DFT results

r2SCAN+rVV10 predicts that polar orthorhombic (Pca21) ZrO2 (clamped to the polar phase's (011) plane at +3% biaxial strain, in its own lowest orientation) has an effective coordination number of zirconium of 6.4, a mean bond length around Zr of 2.154 Å, an effective coordination number of oxygen of 3.3 and a mean bond length around O of 2.154 Å.

r2SCAN+rVV10 predicts that non-polar orthorhombic (Pbcn) ZrO2 with Se on 3.12% of the anion sites (fully relaxed Zr32O62Se2 supercell) has an effective coordination number of zirconium of 5.6, a mean bond length around Zr of 2.105 Å, an effective coordination number of oxygen of 2.9, a mean bond length around O of 2.103 Å, an effective coordination number of selenium of 3.9 and a mean bond length around Se of 2.612 Å.